With r2SCAN on HSE06 geometries, we obtain for a nearest-neighbor W$_\text{Hf}$–Sr$_\text{Hf}$ pair in HZO (Pc, #7) (polar orthorhombic phase, Hf and Zr in alternate (001) planes, charge -2, spin 1, about C1 symmetry, nucleus: Zr with 7 O at 2.04 to 2.25 Å, 3.43 Å from the atom with the most spin) (remark: hardly checked against measurements for such a metal; the isotropic part lacks core polarization; in a test radical the isotropic part was over 25% off the all-electron value) a ⁹¹Zr dipolar hyperfine term T (A∥ = a$_{iso}$ + 2T) of 0.27 MHz.
With PBEsol on HSE06 geometries, we obtain for a nearest-neighbor V$_\text{O}$–Sc$_\text{Zr}$ pair in monoclinic zirconium oxide (P2$_{1}$/c, #14) (charge +2, spin 1/2, on the O site with 3 Zr at a mean 2.09 Å, about C1 symmetry, nucleus: Zr with 7 O at 2.03 to 2.27 Å, 2.22 Å from the atom with the most spin) (remark: the isotropic part lacks core polarization) a ⁹¹Zr dipolar hyperfine term T (A∥ = a$_{iso}$ + 2T) of -0.53 MHz.